Simulation summary

FeIn (space group Cmmm)
functional: r2SCAN+rVV10
magnetic moment: 1.2 μB per atom

InGaPSb (space group P2221)
functional: LDA
atomic volume: 26 Å³ per atom